Simulation summary

GGA-PBEsol predicts that GaLa₃O (space group P4/mmm) has a second-order elastic constant C33 of 56.99 GPa, a second-order elastic constant C44 of 43.86 GPa, a ν_VRH of 0.337, a longitudinal sound velocity v_l (polycrystalline) of 3.499 km/s, a shear sound speed (polycrystalline) of 1.736 km/s and a Debye temperature from elastic constants of 203.5 K.
GGA-PBEsol predicts that Sn₂Ga₃CoSc₃ (space group P6̄2m) has a second-order elastic constant C33 of 162.9 GPa, a second-order elastic constant C44 of 73.56 GPa, a ν_VRH of 0.245, a longitudinal sound velocity v_l (polycrystalline) of 4.976 km/s, a shear sound speed (polycrystalline) of 2.890 km/s and a Debye temperature from elastic constants of 361.0 K.
GGA-PBEsol gives MgSr₂S₂I₂ (space group I4/mmm) a second-order elastic constant C33 of 60.96 GPa, a second-order elastic constant C44 of 11.46 GPa, a highest zone-center phonon frequency of the computed cell of 402.6 cm⁻¹, a ν_VRH of 0.288, a longitudinal sound velocity v_l (polycrystalline) of 3.870 km/s and a shear sound speed (polycrystalline) of 2.110 km/s.
rVV10 predicts that GeGaSbSe (space group P3m1) (remark: doubtful: it relaxed to a cell whose proportions differ from the given one's by over 8%) has a second-order elastic constant C33 of 32.45 GPa, a second-order elastic constant C44 of 16.51 GPa and a ν_VRH of 0.264.
GGA-PBEsol gives RhFeBaP₂ (space group I4̄m2) a second-order elastic constant C33 of 126.8 GPa, a second-order elastic constant C44 of 46.12 GPa, a ν_VRH of 0.252, a longitudinal sound velocity v_l (polycrystalline) of 5.238 km/s, a shear sound speed (polycrystalline) of 3.018 km/s and a Debye temperature from elastic constants of 378.6 K.
GGA-PBEsol predicts that Ni₂PtRhGe₂ (space group P4mm) has a second-order elastic constant C33 of 346.5 GPa, a second-order elastic constant C44 of 54.47 GPa and a ν_VRH of 0.374.
GGA-PBEsol gives AlBaP₂O₈ (space group P3̄m1) a second-order elastic constant C33 of 88.47 GPa, a second-order elastic constant C44 of 37.19 GPa and a ν_VRH of 0.267.
GGA-PBEsol gives TiTa₆C₇ (space group R3̄m) a second-order elastic constant C33 of 580.8 GPa, a second-order elastic constant C44 of 263.9 GPa and a ν_VRH of 0.218.
HSE gives BiAg₃Ca₄ (space group R3̄m) a second-order elastic constant C33 of 42.59 GPa, a second-order elastic constant C44 of 17.65 GPa, a ν_VRH of 0.294, a longitudinal sound velocity v_l (polycrystalline) of 3.253 km/s, a shear sound speed (polycrystalline) of 1.758 km/s and a Debye temperature from elastic constants of 193.6 K.
GGA-PBEsol gives Cu₇Pd₂ (space group P3̄1m) a second-order elastic constant C33 of 292.5 GPa, a second-order elastic constant C44 of 52.46 GPa, a ν_VRH of 0.355, a longitudinal sound velocity v_l (polycrystalline) of 5.014 km/s, a shear sound speed (polycrystalline) of 2.377 km/s and a Debye temperature from elastic constants of 346.1 K.
HISS predicts that Ga₄RhLaSi₂ (space group P4/mmm) has a second-order elastic constant C33 of 159.7 GPa, a second-order elastic constant C44 of 53.09 GPa, a ν_VRH of 0.332, a longitudinal sound velocity v_l (polycrystalline) of 4.925 km/s, a shear sound speed (polycrystalline) of 2.472 km/s and a Debye temperature from elastic constants of 314.8 K.
GGA-PBEsol gives IrSc₆Sb₂ (space group P6̄2m) a second-order elastic constant C33 of 116.1 GPa, a second-order elastic constant C44 of 58.66 GPa, a ν_VRH of 0.299, a longitudinal sound velocity v_l (polycrystalline) of 4.786 km/s, a shear sound speed (polycrystalline) of 2.562 km/s and a Debye temperature from elastic constants of 305.8 K.
GGA-PBEsol predicts that RbSrSb (space group P4/nmm) has a second-order elastic constant C33 of 27.92 GPa, a second-order elastic constant C44 of 4.37 GPa, a ν_VRH of 0.308, a longitudinal sound velocity v_l (polycrystalline) of 2.654 km/s, a shear sound speed (polycrystalline) of 1.398 km/s and a Debye temperature from elastic constants of 131.5 K.
r²SCAN gives Zn₂Pt₇ (space group P3̄1m) a second-order elastic constant C33 of 353.7 GPa, a second-order elastic constant C44 of 54.89 GPa, a ν_VRH of 0.362, a longitudinal sound velocity v_l (polycrystalline) of 4.260 km/s, a shear sound speed (polycrystalline) of 1.984 km/s and a Debye temperature from elastic constants of 270.5 K.
r²SCAN predicts that CuKH₂ (space group I4̄2d) has a second-order elastic constant C33 of 48.48 GPa, a second-order elastic constant C44 of 16.86 GPa, a ν_VRH of 0.293, a longitudinal sound velocity v_l (polycrystalline) of 4.314 km/s, a shear sound speed (polycrystalline) of 2.335 km/s and a Debye temperature from elastic constants of 327.2 K.
GGA-PBEsol predicts that AlHf₄C₂Se (space group P6̄m2) has a second-order elastic constant C33 of 287.5 GPa, a second-order elastic constant C44 of 127.1 GPa, a ν_VRH of 0.196, a longitudinal sound velocity v_l (polycrystalline) of 5.331 km/s, a shear sound speed (polycrystalline) of 3.280 km/s and a Debye temperature from elastic constants of 428.7 K.
HSE predicts that W₂Hf₂C₃Si (space group P6₃/mmc) has a second-order elastic constant C33 of 422.6 GPa, a second-order elastic constant C44 of 187.7 GPa and a ν_VRH of 0.238.
GGA-PBEsol gives ZrTiSn (space group P-62m) a second-order elastic constant C33 of 146.7 GPa, a second-order elastic constant C44 of 78.20 GPa, a ν_VRH of 0.296, a longitudinal sound velocity v_l (polycrystalline) of 5.296 km/s, a shear sound speed (polycrystalline) of 2.849 km/s and a Debye temperature from elastic constants of 347.1 K.
HISS gives NiRhLa₂B₂N₂ (space group P4̄m2) a second-order elastic constant C33 of 311.5 GPa, a second-order elastic constant C44 of 78.99 GPa and a ν_VRH of 0.286.
GGA-PBEsol predicts that LaZn3Si (space group I4mm) has a second-order elastic constant C33 of 134.2 GPa, a second-order elastic constant C44 of 74.99 GPa, a ν_VRH of 0.235, a longitudinal sound velocity v_l (polycrystalline) of 4.993 km/s, a shear sound speed (polycrystalline) of 2.939 km/s and a Debye temperature from elastic constants of 368.7 K.
GGA-PBEsol gives RhSrAs (space group P6₃/mmc) a second-order elastic constant C33 of 87.49 GPa, a second-order elastic constant C44 of 27.99 GPa, a ν_VRH of 0.354, a longitudinal sound velocity v_l (polycrystalline) of 4.214 km/s, a shear sound speed (polycrystalline) of 2.005 km/s and a Debye temperature from elastic constants of 237.8 K.
AM05 predicts that PbBa₂Br₃I₃ (space group P6̄2m) has a second-order elastic constant C33 of 39.82 GPa, a second-order elastic constant C44 of 17.85 GPa, a highest zone-center phonon frequency of the computed cell of 125.7 cm⁻¹, a ν_VRH of 0.294, a longitudinal sound velocity v_l (polycrystalline) of 2.921 km/s and a shear sound speed (polycrystalline) of 1.578 km/s.
GGA-PBEsol predicts that AgPt₃La₂Si₄ (space group P4̄m2) has a second-order elastic constant C33 of 224.0 GPa, a second-order elastic constant C44 of 79.43 GPa and a ν_VRH of 0.306.
WC predicts that Hg₂Cd₂MgSe₅ (space group I4̄m2) has a second-order elastic constant C33 of 59.65 GPa, a second-order elastic constant C44 of 19.70 GPa, a ν_VRH of 0.379, a longitudinal sound velocity v_l (polycrystalline) of 3.384 km/s, a shear sound speed (polycrystalline) of 1.492 km/s and a Debye temperature from elastic constants of 163.7 K.